With DFT (r2SCAN), we obtain for monoclinic Mn$_{2}$Sr$_{2}$P$_{2}$N (C2/m) a 3d orbital population per Mn atom (occupied states) of 5.6, a band center ε_3d − E$_{F}$ of occupied Mn states of -2.74 eV, a 3p orbital population per P atom (occupied states) of 4.4, a band center ε_3p − E$_{F}$ of occupied P states of -2.90 eV, a 2p orbital population per N atom (occupied states) of 4.5 and a band center ε_2p − E$_{F}$ of occupied N states of -3.24 eV. Calculations on cubic SnCo$_{4}$U (F$\bar{4}$3m) with DFT (r2SCAN) yield a crystallographic density D$_{x}$ of 11.2 g/cm^3. Calculations on Ba3Pd3Ga8 (Immm) with DFT (r2SCAN) yield a ρλ figure of merit along the worst transport axis of 46.3 ×10⁻¹⁶ Ω m². Calculations on FeNi2Rh5 (I4/mmm) with DFT (r2SCAN) yield a Fe 3d PDOS at E$_{F}$ (states/eV/Fe atom) of 0.32, a Ni 3d PDOS at E$_{F}$ (states/eV/Ni atom) of 1.03 and a Rh 4d PDOS at E$_{F}$ (states/eV/Rh atom) of 0.93. With r²SCAN+rVV10, we obtain for orthorhombic ZnBiBa$_{2}$S$_{5}$ (Cmc2$_{1}$) a band center ε_3d − E$_{F}$ of occupied Zn states of -5.93 eV, a 3p orbital population per S atom (occupied states) of 5.1 and a band center ε_3p − E$_{F}$ of occupied S states of -1.63 eV. With DFT (r2SCAN), we obtain for monoclinic IrRhNi$_{2}$Co (P2$_{1}$/m) a Co 3d PDOS at E$_{F}$ (states/eV/Co atom) of 0.83, a Ni 3d PDOS at E$_{F}$ (states/eV/Ni atom) of 1.01, a Rh 4d PDOS at E$_{F}$ (states/eV/Rh atom) of 1.13 and an Ir 5d PDOS at E$_{F}$ (states/eV/Ir atom) of 0.96. With r²SCAN+U, we obtain for rhombohedral FeMg$_{2}$AsO$_{6}$ (R3) a largest local spin moment inside an integration sphere of 3.93 Bohr magnetons. With r²SCAN+U, we obtain for monoclinic CrSe$_{2}$O$_{6}$ (P2$_{1}$/c) an electron effective mass for density of states calculations of 2.5 m0, a conduction band effective density of states N$_{c}$ at 300 K of 1e+20 cm^-3, a ΔE to next CB (same spin) of 0.09 eV, an energy offset to the CBM of the other spin channel of 1.78 eV, an effective mass of a hole (m*$_{h}$) of 4.3 m0 and a hole density-of-states effective mass of 5.1 m0. Calculations on orthorhombic CoHg$_{2}$KO$_{4}$ (I222) with r²SCAN+U yield a valence-band effective DOS at 300 K of 7.3e+19 cm^-3, a splitting between the top valence band and the next same-spin band of 0.51 eV and an energy separation between the spin-up and spin-down valence-band maxima of 0.11 eV. Calculations on Cd2Re2O7 (Fd-3m) with DFT (r2SCAN) (remark: With all its spins parallel, the crystal lies 4.4 meV per spin above this order in r2SCAN, which is far more than in the model. So its spins don't follow the model, and none of these values can be relied on) yield a paramagnetic Curie temperature θ$_{p}$ of 320 K. Calculations on YOS (Cmce) with DFT (r2SCAN) yield a formation energy per atom of -2.89 eV/atom. With r²SCAN+rVV10, we obtain for rhombohedral YbRb$_{4}$I$_{6}$ (R$\bar{3}$c) a shear modulus of 7.7 GPa, an elastic modulus (E) of 19.4 GPa, a Poisson coefficient of 0.25, a crystallographic density D$_{x}$ of 4.32 g/cm^3, a K of 13.2 GPa and a universal elastic anisotropy index of 0.15.